DFT results

compound	symmetry	system	functional	remark	result
MoWS2Te2	#187	uniaxially strained by -0.5% along [0001]	PBE+D3(BJ)	-	computed band gap 0.0 eV
Co3Pd2	C2/m	-	DFT-PBEsol	-	ΔH_f 0.1 eV atom⁻¹
Sn3N4	#220	-	DFT-r2SCAN	doubtful	harmonic average of the effective mass of holes over crystal directions 1.068 mₑ
VScB4	#47	-	DFT-PBE	-	average volume per atom 9 Å³/atom
Zn3Mg3S5Se	#156	-	PET-OMat-S (machine-learned potential)	-	minimum optical phonon frequency ω_min at the Γ point (imaginary modes negative) 34.15 cm⁻¹
SnGe2	#156	-	MACE-MPA-0 (machine-learned potential)	-	C44 21.27 GPa
Cu2InScO4	P312	-	PBE+U	-	harmonic average of the effective mass of holes over crystal directions 2.450 mₑ
Zn6Hg2S7Se	#156	ε_biax = +1% in the (11-20) plane	DFT-PBE	-	harmonic average of the effective mass of holes over crystal directions 0.475 mₑ; total energy per atom referenced to zero strain 1.255 meV per atom; average of the two in-plane principal stresses (tension taken as positive) 1.097 GPa
Nb2Ta2AsP3	#5	uniaxially strained by -3% along [010]	optB86b-vdW	-	total energy per atom referenced to zero strain 10.55 meV per atom; uniaxial tensile stress (negative in compression) -6.764 GPa
GeSi3O8	C2/m	-	WC	-	harmonic average of the effective mass of holes over crystal directions 1.270 mₑ
SnSi11	#146	ε_biax = +3% in the (0001) plane	DFT (LDA)	-	computed minimum direct band gap 0.299 eV
Hg6SSe5	P3m1	-	DFT-PBEsol	-	density ρ 7.982 g cm⁻³; average nearest-neighbour interatomic distance 2.626 angstrom; cell parameter a 4.305 angstrom; length of lattice vector c 21.13 angstrom; average nearest-neighbor distance at the 4-coordinate Hg site 2.639 angstrom